First-principles data

* TiPb2S3Se3 in P3m1, on the lattice of TiSn2S3Se3: rVV10 (remark: without LO-TO splitting) highest-frequency Γ mode without LO–TO splitting 280 cm-1
* silicon ditelluride in Ibam, #72, (001) plane strained biaxially by -1.5%: rVV10 (remark: without LO-TO splitting) highest-frequency Γ mode without LO–TO splitting 379 cm-1
* LiAuH₂ in R-3m, #166, under uniaxial strain of -1% in the [11-20] direction: LDA (remark: without LO-TO splitting) highest-frequency Γ mode without LO–TO splitting 2011 cm-1
* MgTa₂S₆ in Imm2, #44: r2SCAN (remark: without LO-TO splitting) highest-frequency Γ mode without LO–TO splitting 474 cm-1
* tetragonal yttrium disilicide, (001) plane strained biaxially by +1%: PET-OMat-S (machine-learned potential) (remark: without LO-TO splitting) highest-frequency Γ mode without LO–TO splitting 391 cm-1
* HgMgC₄N₄S₄ in I-4, #82: r2SCAN (remark: without LO-TO splitting) highest-frequency Γ mode without LO–TO splitting 2202 cm-1
* Ba₃Sb₂O₈ in R-3m, #166, same cell size and shape as Ba₃As₂O₈: r2SCAN+D3(BJ) (remark: without LO-TO splitting) highest-frequency Γ mode without LO–TO splitting 827 cm-1
* Tl2SCl4IBr in I4mm: LDA (remark: without LO-TO splitting) highest-frequency Γ mode without LO–TO splitting 342 cm-1
* In5P4As in I-4: PBEsol (remark: without LO-TO splitting) highest-frequency Γ mode without LO–TO splitting 333 cm-1
* caesium hexachloroantimonate in R-3, #148, (0001) plane strained biaxially by +1.2%: PBEsol (remark: without LO-TO splitting) highest-frequency Γ mode without LO–TO splitting 318 cm-1
* Pb5SnTe6 in C2/m, +1.5% biaxial strain in the (100) plane: PET-MAD-S 1.6 (machine-learned potential) (remark: without LO-TO splitting) highest-frequency Γ mode without LO–TO splitting 105 cm-1
* CaTaNbO₆ in Cm, #8: PBEsol (remark: without LO-TO splitting) highest-frequency Γ mode without LO–TO splitting 847 cm-1
* In2GaAlAs4 in Amm2: r2SCAN (remark: without LO-TO splitting) highest-frequency Γ mode without LO–TO splitting 342 cm-1
* V₂WRu in Fm-3m, #225, under an applied pressure of 3 GPa: HSE06 (remark: without LO-TO splitting) highest-frequency Γ mode without LO–TO splitting 290 cm-1
* B2 NiMn in Pm-3m, #221, +4.5% strain along [111], no Poisson relaxation: r2SCAN (remark: without LO-TO splitting) highest-frequency Γ mode without LO–TO splitting 255 cm-1
* LaPd₂Al in R-3m, #166: PBEsol (remark: without LO-TO splitting) highest-frequency Γ mode without LO–TO splitting 297 cm-1